Computed values

MgZnTe2 in Pmn21 / r2SCAN and r2SCAN+rVV10 (remark: signs depend on the cell's orientation) / r33 Pockels coefficient: 2.83 pm/V / r13 Pockels coefficient: -1.62 pm/V / r51 Pockels coefficient: -1.53 pm/V / r23 Pockels coefficient: -1.29 pm/V / r42 Pockels coefficient: -1.21 pm/V
BiSrO3 in R3 / r2SCAN / no: 2.226 / n (E ∥ c): 1.955
Bi2Se2S in R-3m, at 300 K / r2SCAN+rVV10 / phonon frequency below which 50% of the heat is carried: 30 1/cm / phonon frequency below which 90% of the heat is carried: 111 1/cm
In2BaSi3O10 in P21/m, temp. 300 K / r2SCAN / lattice thermal conductivity: 3.8 W/m-K / κ_lat without phonon-isotope scattering: 3.8 W/m-K / lattice contribution to the thermal conductivity with 100 nm grains: 2.6 W/m-K / thermal diffusivity of the lattice: 1.7 mm²/s / constant-volume volumetric heat capacity ρc_v: 2.23 MJ/(m³ K) / anharmonic phonon line width in % of frequency (heat-capacity-weighted average): 1.8
Ca3SrF8 in Pm-3m, temp. 300 K / r2SCAN / phonon frequency below which 50% of the heat is carried: 87 1/cm / phonon frequency below which 90% of the heat is carried: 248 1/cm
BaGeSe3 in Cmce / r2SCAN+rVV10 / maximum phonon frequency: 326 1/cm / highest zone-center longitudinal optical phonon frequency: 326 1/cm / mean vibrational frequency: 131 1/cm / Debye temperature ΘD based on the mean phonon frequency ⟨ω⟩: 252 K / largest phonon band gap: 44 1/cm / vibrational zero-point energy: 24.4 meV/atom
Al3Ru4Zr in P4/mmm / r2SCAN / a-axis plasma energy: 5.1 eV / c-axis plasma frequency: 5.0 eV
ZrMgCl6 in P-31c, temp. 300 K / r2SCAN+rVV10 / lattice thermal conductivity: 1.8 W/m-K / κ_lat without phonon-isotope scattering: 1.8 W/m-K / lattice contribution to the thermal conductivity with 100 nm grains: 1.4 W/m-K / thermal diffusivity of the lattice: 1.2 mm²/s / constant-volume volumetric heat capacity ρc_v: 1.50 MJ/(m³ K) / anharmonic phonon line width in % of frequency (heat-capacity-weighted average): 3.5
SnBa in Cmcm / r2SCAN / electron-phonon coupling strength: 0.15 / partial λ of the lowest three phonon branches relative to λ_tot: 32 % / SC transition temperature (Tc): 0.00 K / superconducting Tc from anisotropic theory: 0.00 K / electronic specific heat coefficient γ including electron-phonon enhancement: 1.3 mJ/(K² mol of formula units) / sum of the spin-up and spin-down DOS at the Fermi energy: 0.25 per eV per atom
CuAu-type InCuSe2 / r2SCAN with spin–orbit coupling (remark: The undoped crystal's own electrons and holes change the coefficient by 10 μV/K or more up to 10¹⁹ per cm³ at 300 K, up to 10²⁰ at 600 K and up to 10²⁰ at 900 K, and the second set's often at heavier doping and lower temperature too. Those values, of which some even have their sign reversed, hang on the gap, and on giving electrons and holes the same relaxation time. r2SCAN usually makes a gap too narrow) / intrinsic charge-carrier density (ni, 300 K): 8.8e+17 per cm³ / intrinsic charge-carrier density (ni, 600 K): 4.6e+18 per cm³ / intrinsic charge-carrier density (ni, 900 K): 1.3e+19 per cm³
Mg5BaAs4 in P-3m1 / r2SCAN / percentage lattice strain Δa/a at 1% volume dilatation: 0.32 / axial strain εc (%) at a volume strain of 1%: 0.36
SnN2S2 in C2/m, electron transport / HSE06 with spin–orbit coupling / Seebeck coefficient S at T = 300 K and doping concentration 1e+18 cm⁻³: -594 μV K⁻¹ / Seebeck coefficient S at T = 300 K and doping concentration 1e+19 cm⁻³: -396 μV K⁻¹ / Seebeck coefficient S at T = 300 K and doping concentration 1e+20 cm⁻³: -201 μV K⁻¹ / Seebeck coefficient S at T = 300 K and doping concentration 1e+21 cm⁻³: -40 μV K⁻¹
Bi2MgSrBa in Cmc21, electron transport / r2SCAN with spin–orbit coupling (remark: The undoped crystal's own electrons and holes change the coefficient by 10 μV/K or more up to 10¹⁹ per cm³ at 600 K and up to 10¹⁹ at 900 K, and the second set's often at heavier doping and lower temperature too. Those values hang on the gap, and on giving electrons and holes the same relaxation time. r2SCAN usually makes a gap too narrow. HSE06 gives these bands a gap of 0.32 eV) / maximum S²σ/τ at 600 K for abs(S) ≥ 100 μV/K: 9.3 ×10¹⁰ W/(m K² s) / maximum S²σ/τ at 900 K for abs(S) ≥ 100 μV/K: 18 ×10¹⁰ W/(m K² s)
Mg3Ta2O8 in C2/c, at 600 K / r2SCAN / lattice thermal conductivity along the a axis: 3.1 W/m-K / κL along b: 2.8 W/m-K / c-axis lattice thermal conductivity: 2.8 W/m-K
InCdAsS in R3m / r2SCAN and r2SCAN+rVV10 / low-frequency dielectric constant: 12.1
Au2BaO4 in I41/a / r2SCAN / centroid of the Ba-projected phonon DOS: 102 1/cm / centroid of the Au-projected phonon DOS: 154 1/cm / centroid of the O-projected phonon DOS: 445 1/cm
GaAgGeS4 in I-4 / r2SCAN (remark: signs depend on the cell's orientation) / r41 Pockels coefficient: 4.18 pm/V / r63 Pockels coefficient: 3.14 pm/V / r51 Pockels coefficient: -0.80 pm/V / r13 Pockels coefficient: -0.60 pm/V
AgInS2 in Pna21 / r2SCAN / hole Fröhlich mass: 0.93 mₑ / electron Fröhlich mass: 0.14 mₑ
SnGa2GeS6 in Fdd2 / r2SCAN+rVV10 and r2SCAN / frequency ω of the strongest infrared-active mode: 369 1/cm / intensity of the strongest IR band: 484 km/mol / sum of infrared (IR) band intensities: 3572 km/mol / wavenumber of the highest-lying longitudinal polar phonon: 423 1/cm
GaInCu2S4 in I-4, electron transport / r2SCAN with spin–orbit coupling (remark: The undoped crystal's own electrons and holes change the coefficient by 10 μV/K or more up to 10¹⁸ per cm³ at 900 K, and the second set's often at heavier doping and lower temperature too. Those values hang on the gap, and on giving electrons and holes the same relaxation time. r2SCAN usually makes a gap too narrow. HSE06 gives these bands a gap of 1.67 eV) / Seebeck coefficient S at T = 300 K and doping concentration 1e+18 cm⁻³: -246 μV K⁻¹ / Seebeck coefficient S at T = 300 K and doping concentration 1e+19 cm⁻³: -92 μV K⁻¹ / Seebeck coefficient S at T = 300 K and doping concentration 1e+20 cm⁻³: -27 μV K⁻¹
LaSrI4 in C2/c, hole carriers / r2SCAN with spin–orbit coupling (remark: The undoped crystal's own electrons and holes change the coefficient by 10 μV/K or more up to 10²⁰ per cm³ at 300 K, up to 10²⁰ at 600 K and up to 10²⁰ at 900 K, and the second set's often at heavier doping and lower temperature too. Those values hang on the overlap, and on giving electrons and holes the same relaxation time. r2SCAN can close a real gap) / Seebeck coefficient S at T = 600 K and doping concentration 1e+18 cm⁻³: 13 μV K⁻¹ / Seebeck coefficient S at T = 600 K and doping concentration 1e+19 cm⁻³: 14 μV K⁻¹ / Seebeck coefficient S at T = 600 K and doping concentration 1e+20 cm⁻³: 21 μV K⁻¹ / Seebeck coefficient S at T = 600 K and doping concentration 1e+21 cm⁻³: 1 μV K⁻¹
Ga2AuAgTe4 in I-4, hole carriers / r2SCAN with spin–orbit coupling (remark: The undoped crystal's own electrons and holes change the coefficient by 10 μV/K or more up to 10¹⁸ per cm³ at 300 K, up to 10¹⁹ at 600 K and up to 10¹⁹ at 900 K, and the second set's often at heavier doping and lower temperature too. Those values, of which some even have their sign reversed, hang on the gap, and on giving electrons and holes the same relaxation time. r2SCAN usually makes a gap too narrow. HSE06 gives these bands a gap of 0.58 eV) / maximum S²σ/τ at 300 K for abs(S) ≥ 100 μV/K: 4.2 ×10¹⁰ W/(m K² s) / maximum S²σ/τ at 600 K for abs(S) ≥ 100 μV/K: 15 ×10¹⁰ W/(m K² s) / maximum S²σ/τ at 900 K for abs(S) ≥ 100 μV/K: 32 ×10¹⁰ W/(m K² s)
KSn2P3O12 in R-3 / r2SCAN / maximum phonon frequency: 1232 1/cm / highest zone-center longitudinal optical phonon frequency: 1232 1/cm / mean vibrational frequency: 483 1/cm / Debye temperature ΘD based on the mean phonon frequency ⟨ω⟩: 927 K / largest phonon band gap: 353 1/cm / vibrational zero-point energy: 89.9 meV/atom
CrPrO3 in Pnma, temp. 300 K / r2SCAN+U / lattice thermal conductivity: 7.7 W/m-K / κ_lat without phonon-isotope scattering: 7.7 W/m-K / lattice contribution to the thermal conductivity with 100 nm grains: 4.3 W/m-K / thermal diffusivity of the lattice: 2.8 mm²/s / constant-volume volumetric heat capacity ρc_v: 2.75 MJ/(m³ K) / anharmonic phonon line width in % of frequency (heat-capacity-weighted average): 1.8